At the SevenNet-0 (machine-learned potential) level, a (0001)-oriented surface of C40 TaGe2 (11.2-Å-thick slab) shows a γ_surf of 1.11 J m-2. At the LDA level, Zn5SSe2Te2 (Cm) (remark: doubtful) shows a hole effective mass (harmonic mean over directions) of 0.174 m_e. At the HSE06@PBE level, a (010)-oriented surface of orthorhombic GeSiO4 (Cmmm, no. 65) (12.3-Å-thick slab) shows a conduction band minimum below the vacuum level of 4.93 eV. According to PET-OMAD-S+D3(BJ) (machine-learned potential), a freestanding sheet of monoclinic BiSbTe3 (C2/m, no. 12) (2L) has a cleavage energy Ecl of 0.76 J m-2.